{"formula": "BiCrO4", "sg": "P2/c", "xc": "r2SCAN+U+rVV10", "N(E_F) [per eV per atom]": 0.058}
{"formula": "tetragonal RbAs₄F₁₃", "sg": "I4̄", "xc": "r2SCAN", "ΔE_f [eV per atom]": -2.39}
{"formula": "CaScZn4", "sg": "Pmmm", "xc": "r2SCAN", "elastic modulus c11 [GPa]": 77.0, "elastic modulus c12 [GPa]": 35.4, "elastic modulus c13 [GPa]": 38.3, "elastic modulus c22 [GPa]": 155, "elastic modulus c23 [GPa]": 41.0, "elastic modulus c33 [GPa]": 139}
{"formula": "Li3Ga2", "sg": "R-3m", "xc": "r2SCAN", "ħω_p (intraband, unscreened) [eV]": 5.72, "lowest of the three principal unscreened plasma energies [eV]": 5.33, "lowest volume plasmon energy E_p [eV]": 1.38, "width of the transparent window on the high-energy side of the plasmon [eV]": 0.00, "solar energy absorption of an opaque layer [%]": 45, "visible transmittance T_vis at a film thickness of 10 nm [%]": 23}